We ran DFT-HSE06 on an As vacancy with added H near the interface of Al2O3 on cation-terminated In0.5Ga0.5As(001) (2.0 Å into the In0.5Ga0.5As from interface 1, the upper cation-terminated (001) face of In0.5Ga0.5As against Al2O3) (remark: one site in one model; one charge is only metastable; the passivant doesn't stay bonded at the defect; includes a wider rearrangement of the stack; this method missed its lab check) and found that its transition level above valence band of In0.5Ga0.5As (0/-1) is 1.85 eV, its transition level above valence band of In0.5Ga0.5As (0/-2) is 1.26 eV and its transition level above valence band of In0.5Ga0.5As (-1/-2) is 0.66 eV.